First-principles data

ZnAlSbTe (Pmn2_1); the study of doping limits (r2SCAN, against HSE06's band edges); doping limit (lesser of n-type and p-type): 0.03 eV